Simulation summary

DFT (PBEsol) run on La3Cu (space group Pnma, orthorhombic), -0.75% biaxial strain in the (001) plane finished: average volume per atom = 29.1 Å^3/atom
hybrid DFT (HSE06) run on PtZn7 (space group Fm-3m, cubic) finished: density of states within about 0.2 eV of the Fermi energy = 0.183 states/eV per atom